DFT results

At the BEEF-vdW level, the (001) facet of yttrium lead telluride Y2PbTe4 (space group C2/m) (6.8 Å thick layer) shows an EA of 5.24 eV.